Simulation summary

At the optB86b-vdW level, Cs2Ag8Te3Se3 (space group Pmm2) shows an electronic DOS in a window of about ±0.4 eV centered on the Fermi energy of 0.372 states/eV per atom.
According to DFT (LDA), CoPdNi$_2$Ge$_4$ (space group Pm, monoclinic) has a volume of 13.4 A^3/atom.
At the rSCAN level, Ga$_4$AlP$_5$ (space group I$\bar{4}$m2, tetragonal) (remark: doubtful: it includes the strain energy of another functional's geometry) shows a formation energy from the elements of -0.57 eV/atom.
At the PBE+D3(BJ) level, Bi2Sc2Se3Te3 (space group Cm) shows a formation energy from the elements of -0.75 eV/atom.